First-principles data

DFT (r2SCAN) run on monoclinic La6CoPtAu2 (P2_1/c, monoclinic) finished: nearest neighbours (La–Co) = 2.63 Å, nearest neighbours (La–Pt) = 2.93 Å, nearest neighbours (La–Au) = 3.09 Å
r²SCAN+rVV10 run on Fr3AuCl2 (Immm) finished: nearest neighbours (Fr–Cl) = 3.52 Å, nearest neighbours (Fr–Au) = 3.55 Å
r²SCAN+U run on monoclinic YbV2O6 (C2/m, monoclinic) finished: nearest neighbours (V–O) = 1.70 Å, nearest neighbours (Yb–O) = 2.25 Å
r²SCAN+rVV10 run on monoclinic Sr2MgBr6 (P2_1/c, monoclinic) finished: nearest neighbours (Mg–Br) = 2.62 Å, nearest neighbours (Sr–Br) = 3.05 Å
r²SCAN+rVV10 run on hexagonal Y3Sc2Sb3 (P6_3/mcm, hexagonal) finished: nearest neighbours (Y–Sb) = 3.02 Å, nearest neighbours (Sc–Sc) = 3.04 Å
DFT (r2SCAN) run on cubic PuBe4H12 (Im-3, cubic) finished: nearest neighbours (Be–H) = 1.61 Å, nearest neighbours (Pu–H) = 2.13 Å
DFT (r2SCAN) run on tetragonal Sr2Ca2Mg (I4/mmm, tetragonal) finished: nearest neighbours (Sr–Mg) = 3.61 Å, nearest neighbours (Ca–Ca) = 3.90 Å
r²SCAN+rVV10 run on rhombohedral Rb3K3CaBr8 (R-3m, rhombohedral) finished: nearest neighbours (Ca–Br) = 2.92 Å, nearest neighbours (K–Br) = 3.26 Å, nearest neighbours (Rb–Br) = 3.38 Å
DFT (r2SCAN) run on Ca2GaIrO6 (C2/m) finished: nearest neighbours (Ir–O) = 1.95 Å, nearest neighbours (Ga–O) = 1.97 Å, nearest neighbours (Ca–O) = 2.28 Å
DFT (r2SCAN) run on orthorhombic La2Sn5 (Cmmm, orthorhombic) finished: nearest neighbours (Sn–Sn) = 3.02 Å, nearest neighbours (La–Sn) = 3.31 Å
r²SCAN+rVV10 run on tetragonal Ca2TeSe (P4/mmm, tetragonal) finished: nearest neighbours (Ca–Se) = 3.07 Å, nearest neighbours (Ca–Te) = 3.07 Å
DFT (r2SCAN) run on orthorhombic Sc3Zr3In2 (Pmmm, orthorhombic) finished: nearest neighbours (Sc–Zr) = 3.15 Å, nearest neighbours (Sc–In) = 3.16 Å, nearest neighbours (Zr–Zr) = 3.16 Å
DFT (r2SCAN) run on trigonal La2Pd3PtGa2 (P3m1, trigonal) finished: nearest neighbours (Pd–Ga) = 2.62 Å, nearest neighbours (Pt–Ga) = 2.62 Å, nearest neighbours (La–Pd) = 3.04 Å, nearest neighbours (La–Pt) = 3.06 Å
DFT (r2SCAN) run on monoclinic Mg2Pd8Al (C2/m, monoclinic) finished: nearest neighbours (Pd–Al) = 2.60 Å, nearest neighbours (Mg–Pd) = 2.64 Å, nearest neighbours (Pd–Pd) = 2.70 Å
r²SCAN+U run on monoclinic Zn3Mn3(AsO4)4 (P2_1/c, monoclinic) finished: nearest neighbours (As–O) = 1.66 Å, nearest neighbours (Zn–O) = 1.87 Å, nearest neighbours (Mn–O) = 2.04 Å
DFT (r2SCAN) run on hexagonal Hf3RhPd2Ga3 (P-6, hexagonal) finished: nearest neighbours (Pd–Ga) = 2.58 Å, nearest neighbours (Rh–Ga) = 2.68 Å, nearest neighbours (Hf–Rh) = 2.74 Å
r²SCAN+U run on CuNiP2O7 (P-1) finished: nearest neighbours (P–O) = 1.50 Å, nearest neighbours (Cu–O) = 1.94 Å, nearest neighbours (Ni–O) = 2.03 Å
DFT (r2SCAN) run on K4Nb2O7 (C2/m) finished: nearest neighbours (Nb–O) = 1.82 Å, nearest neighbours (K–O) = 2.58 Å
DFT (r2SCAN) run on Zr2Cu7 (C2/m) finished: nearest neighbours (Cu–Cu) = 2.40 Å, nearest neighbours (Zr–Cu) = 2.78 Å
r²SCAN+rVV10 run on triclinic CsGeTaSe5 (P-1, triclinic) finished: nearest neighbours (Ge–Se) = 2.33 Å, nearest neighbours (Ta–Se) = 2.45 Å, nearest neighbours (Cs–Se) = 3.62 Å
DFT (r2SCAN) run on orthorhombic Ti6Rh5Au (Immm, orthorhombic) finished: nearest neighbours (Ti–Rh) = 2.65 Å, nearest neighbours (Ti–Au) = 2.78 Å
r²SCAN+rVV10 run on rhombohedral Rb3LiNp3Se8 (R-3m, rhombohedral) finished: nearest neighbours (Np–Se) = 2.81 Å, nearest neighbours (Li–Se) = 2.91 Å, nearest neighbours (Rb–Se) = 3.37 Å
r²SCAN+rVV10 run on triclinic C12H12Ho2N2O16 (P-1, triclinic) finished: nearest neighbours (H–O) = 0.97 Å, nearest neighbours (H–C) = 1.09 Å, nearest neighbours (C–O) = 1.25 Å, nearest neighbours (N–C) = 1.33 Å, nearest neighbours (Ho–O) = 2.23 Å
r²SCAN+rVV10 run on Rb4LiPa3Te8 (R-3m) finished: nearest neighbours (Pa–Te) = 3.11 Å, nearest neighbours (Li–Te) = 3.13 Å, nearest neighbours (Rb–Te) = 3.59 Å
r²SCAN+rVV10 run on orthorhombic CuN4S4Cl2 (Pnma, orthorhombic) finished: nearest neighbours (N–S) = 1.62 Å, nearest neighbours (Cu–Cl) = 2.28 Å
DFT (r2SCAN) run on Ca8Pt2Cu (Cm) finished: nearest neighbours (Ca–Pt) = 2.89 Å, nearest neighbours (Ca–Cu) = 3.10 Å
DFT (r2SCAN) run on monoclinic Na3GaRh2O6 (C2/m, monoclinic) finished: nearest neighbours (Ga–O) = 2.03 Å, nearest neighbours (Rh–O) = 2.07 Å, nearest neighbours (Na–O) = 2.35 Å
DFT (r2SCAN) run on tetragonal Ti3Zn2Ga (P4/mmm, tetragonal) finished: nearest neighbours (Ti–Zn) = 2.78 Å, nearest neighbours (Ga–Ga) = 2.80 Å
r²SCAN+U run on orthorhombic Mg3Co2O7 (Cmc2_1, orthorhombic) finished: nearest neighbours (Co–O) = 1.84 Å, nearest neighbours (Mg–O) = 1.99 Å
r²SCAN+rVV10 run on LiAgBa2Br6 (P21/c) finished: nearest neighbours (Li–Br) = 2.61 Å, nearest neighbours (Ag–Br) = 2.75 Å, nearest neighbours (Ba–Br) = 3.23 Å
DFT (r2SCAN) run on Eu2AgSi3 (Fddd) finished: nearest neighbours (Si–Si) = 2.34 Å, nearest neighbours (Ag–Si) = 2.48 Å, nearest neighbours (Eu–Si) = 3.16 Å
DFT (r2SCAN) run on monoclinic Fr2Na3H5 (C2/m, monoclinic) finished: nearest neighbours (Na–H) = 2.21 Å, nearest neighbours (Fr–H) = 3.18 Å